Calculated properties

| Crystal | Space group | Method | Remark | Relative total energy (P42/nmc phase taken as zero) [meV/atom] |
|---|---|---|---|---|
| ZrS₂ | Fm3̄m | GFN1-xTB (tight binding) | - | 31.02 |
| rutile-type ZrO2 | P42/mnm | RPBE | doubtful: it includes the strain energy of another functional's geometry | -26.69 |